When monolayer SnTe in the SnS structure (ε$_{armchair}$ = +4%, zigzag axis fixed, relaxed from a polar configuration) is calculated with PBEsol with spin-orbit coupling (remark: not checked against measurements), the valence band maximum relative to the vacuum above (at 0.80 of the way from Γ to X) is -4.113 eV and the conduction band minimum at 0.83 of the way along Γ–Y relative to the top vacuum level is -3.665 eV.
When a vdW stack of 4 MoS$_{2}$ monolayers in an AbA/BcB/CbC/AcA arrangement (anion positions in capital letters, lowest atomic plane first) is calculated with rev-vdW-DF2 with spin-orbit coupling (remark: not checked against measurements), the VBM at Γ relative to the vacuum level above is -5.503 eV, the fraction of the VBM probability density in layer 1 from the bottom is 9 %, the fraction of the VBM probability density in layer 2 from the bottom is 41 %, the fraction of the VBM probability density in layer 3 from the bottom is 41 %, the fraction of the VBM probability density in layer 4 from the bottom is 9 % and the conduction band minimum at 0.53 of the way along Γ–K relative to the top vacuum level is -4.524 eV.
When a 5-layer stack of BN in Ab Bc Ca Ac Ba stacking (anion positions in capital letters, lowest atomic plane first) is calculated with r²SCAN+rVV10 (remark: not checked against measurements), the VBM at K relative to the vacuum level above is -5.969 eV, the fraction of the VBM probability density in layer 1 from the bottom is 100 %, the fraction of the VBM probability density in layer 2 from the bottom is 0.00 %, the fraction of the VBM probability density in layer 3 from the bottom is 0.00 %, the fraction of the VBM probability density in layer 4 from the bottom is 0.00 % and the fraction of the VBM probability density in layer 5 from the bottom is 0.00 %.
We ran DFT-LDA on an AbC BaC-stacked antiparallel heterobilayer of PtSe$_{2}$ on HfS$_{2}$ (stacking listed bottom to top, anions in uppercase, layers strained to a common in-plane lattice constant) (remark: not checked against measurements) and found that its E$_{VBM}$ − E$_{vac}$ (top side) is -5.791 eV and its energy of the conduction band bottom with the top-side vacuum level set to zero is -5.516 eV.
When an antiparallel-stacked HfSe$_{2}$ bilayer in the AbC AcB configuration (compressed along the stacking direction at 1 GPa, stacking written bottom first, anions in caps) is calculated with r²SCAN+rVV10 (remark: not checked against measurements), the VBM at Γ relative to the vacuum level above is -5.833 eV, the fraction of the VBM probability density in layer 1 from the bottom is 75 %, the fraction of the VBM probability density in layer 2 from the bottom is 25 %, the M-point conduction-band minimum (CBM) measured from the upper-surface vacuum level is -4.966 eV, the proportion of the conduction-band-edge state localised in layer 1 from the bottom is 6 % and the proportion of the conduction-band-edge state localised in layer 2 from the bottom is 94 %.
When a 4-layer stack of InSe in AbbA CaaC AbbA BccB stacking (anion positions in capital letters, lowest atomic plane first) is calculated with r²SCAN+rVV10 (remark: not checked against measurements), the VBM energy at 0.11 of the way from Γ to K, with the vacuum level above the slab set to zero is -5.719 eV, the fraction of the VBM probability density in layer 1 from the bottom is 15 %, the fraction of the VBM probability density in layer 2 from the bottom is 36 %, the fraction of the VBM probability density in layer 3 from the bottom is 35 %, the fraction of the VBM probability density in layer 4 from the bottom is 15 % and the E$_{CBM}$ at Γ w.r.t. the vacuum above the top surface is -4.543 eV.
We ran r²SCAN+rVV10 on the WSSe/MoSe$_{2}$ heterobilayer with AbA BcB stacking (top layer S-W-Se from the bottom up) (stacking listed bottom to top, anions in uppercase, layers strained to a common in-plane lattice constant) (remark: not checked against measurements) and found that its VBM at Γ relative to the vacuum level above is -4.761 eV, its fraction of the VBM probability density in layer 1 from the bottom is 47 %, its fraction of the VBM probability density in layer 2 from the bottom is 53 %, its vacuum-aligned CBM at K (top-side vacuum reference) is -3.640 eV, its proportion of the conduction-band-edge state localised in layer 1 from the bottom is 0.00 % and its proportion of the conduction-band-edge state localised in layer 2 from the bottom is 100 %.
When a 5-layer stack of WS2 in AbA CaC BcB CbC BaB stacking (sites lettered from the bottom, anions in capitals) is calculated with DFT-LDA (remark: not checked against measurements), the E$_{VBM}$ − E$_{vac}$ (top side) is -5.314 eV and the energy of the conduction band bottom with the top-side vacuum level set to zero is -4.386 eV.